Calculated properties

HSE06 run on MgZnS2 (Pna21) finished: calculated band-gap energy = 4.0 eV